First-principles data

CoCuGaSb (Pmc2₁, No. 26), under biaxial strain of +1% in the (001) plane / GGA-PBEsol / density of states within about 0.2 eV of the Fermi level: 0.344 states/eV per atom / energy relative to the unstrained cell: 1.038 meV/atom / mean in-plane stress, positive in tension: 1.020 GPa